Calculations on monoclinic C6H4CuN4O2 in P2_1/c with HSE06 yield a maximum absolute local magnetic moment on Cu (atomic-sphere integration) of 0.71 μB.

Calculations on tetragonal radium manganese phosphide RaMn2P2 in I4/mmm with r2SCAN shifted to the HSE06 gap yield a computed absorption threshold measured from the band-gap energy of 0.19 eV, an E_onset (direct absorption, α = 10/μm) of 1.99 eV, a linear absorption coefficient (direct transitions, 589 nm) of 17 per μm and a maximum theoretical PV efficiency for a 0.5-micrometer-thick absorber (direct absorption only) of 27.1 %.

With r²SCAN, we obtain for orthorhombic Sr-Ca-La compound Sr5Ca6La in Immm a NN Ca–La separation of 3.83 Å and a NN Sr–Ca separation of 3.90 Å.

With r2SCAN+rVV10, we obtain for orthorhombic Ag2SnTeS2 in Imm2 a G of 11.0 GPa, a Young's modulus E of 30.9 GPa, a negative ratio of transverse to axial strain of 0.40, a density of 5.44 g/cm3, a bulk modulus of 51.4 GPa and a Ranganathan–Ostoja-Starzewski anisotropy index of 1.7.

Calculations on tetragonal copper gold germanide Cu2Au3Ge in P4/mmm with r²SCAN yield an average volume per atom of 15.8 Å³ per atom.

With r²SCAN, we obtain for tetragonal Mo-Ag-Zn compound MoAgZn2 in P4/mmm an electric field gradient V_zz at Zn of -2.82 ×10²¹ V/m², a Zn-site field-gradient asymmetry parameter of 0.00, a Zn quadrupolar coupling magnitude of 8.33 MHz and a position of the highest-frequency peak in the zinc NQR spectrum of 2.50 MHz.

With r²SCAN, we obtain for monoclinic La-Co-Ga compound La2CoGa2 in C2/m an average volume per atom of 22.9 Å³ per atom.

With r²SCAN, we obtain for Hf5Pd3 in P4/mmm an average volume per atom of 19.1 Å³ per atom.

Calculations on monoclinic C10H10Br4 in P2_1/c with r2SCAN+rVV10 yield an electron DOS effective mass of 2.8 m0, an electron effective density of states (Nc) at 300 K of 1.1e+20 per cm³, an energy difference between the first and second conduction bands of 0.00 eV, a m_h* of 2.4 m0, a m_dh* of 6.6 m0 and a N_V (300 K) of 4.3e+20 per cm³.

With r2SCAN+rVV10, we obtain for hexagonal lanthanum magnesium aluminum selenide La3MgAlSe7 in P6_3 a formation energy per atom of -1.96 eV/atom.

With HSE06, we obtain for monoclinic (H3O)Fe(H5O2)F5·2H2O in Pc a maximum absolute local magnetic moment on Fe (atomic-sphere integration) of 4.10 μB.

Calculations on Sc6GaSi2 in Immm with r²SCAN yield an average Bader volume of Sc of 15.5 Å³, an average Bader volume of Ga of 35.8 Å³ and an average Bader volume of Si of 27.9 Å³.

With HSE06, we obtain for cubic thulium sulfide Tm2S3 in Ia-3 (remark: 4f levels left out) a computed E_g (direct) of 3.19 eV.

With r²SCAN, we obtain for tetragonal Mn2B in I4/mcm a normalized volume derivative of the magnetic moment, (V/M)(dM/dV) of 1.71 and a bulk modulus of 222 GPa.

Calculations on orthorhombic palladium zirconium silicide Pd2ZrSi in Cmcm with r²SCAN yield a partial DOS of Pd 4d states at E_F per eV and Pd atom of 0.32, a partial DOS of Zr 4d states at E_F per eV and Zr atom of 0.97 and a partial DOS of Si 3p states at E_F per eV and Si atom of 0.46.

Calculations on KTeF5 in Pbcm with r²SCAN yield an electron DOS effective mass of 1.1 m0, an electron effective density of states (Nc) at 300 K of 2.7e+19 per cm³, an energy difference between the first and second conduction bands of 0.05 eV, a m_h* of 4.2 m0, a m_dh* of 3.7 m0 and a N_V (300 K) of 1.8e+20 per cm³.

With r2SCAN+U, we obtain for triclinic cadmium cobalt oxide Cd2Co3O8 in P-1 an average volume per atom of 10.8 Å³ per atom.

Calculations on GdCuO2 in R-3m with r²SCAN yield an electron effective mass of 0.96 m0.

Calculations on trigonal strontium magnesium sulfide Sr2MgS3 in P-3m1 with r²SCAN yield an electron effective mass of 0.45 m0.

Calculations on triclinic strontium chromium plutonium oxide Sr2CrPuO6 in P-1 with r2SCAN+U yield a [1−10]-direction electron mass of 9.6 m0 and a [110]-direction electron mass of 11 m0.

Calculations on hexagonal Ni-Nb-Al compound Ni2NbAl in P6_3/mmc with r²SCAN yield an average Bader volume of Ni of 16.6 Å³, an average Bader volume of Nb of 14.0 Å³ and an average Bader volume of Al of 6.5 Å³.

Calculations on orthorhombic barium bismuth arsenide Ba2BiAs2 in Immm with r2SCAN+rVV10 yield an average volume per atom of 31.4 Å³ per atom.

With r2SCAN+rVV10, we obtain for La6OsCl10 in P-1 a La 5d electron count per atom (filled states) of 1.7, a centroid of the occupied La 5d PDOS (E_VBM = 0) of -3.34 eV, a La 4f electron count per atom (filled states) of 0.2, a centroid of the occupied La 4f PDOS (E_VBM = 0) of -3.10 eV, an Os 5d electron count per atom (filled states) of 6.8 and a centroid of the occupied Os 5d PDOS (E_VBM = 0) of -2.19 eV.

Calculations on TiWB3 in Cmcm with r²SCAN yield a B–B nearest-neighbor distance of 1.75 Å, a NN W–B separation of 2.32 Å and a NN Ti–B separation of 2.37 Å.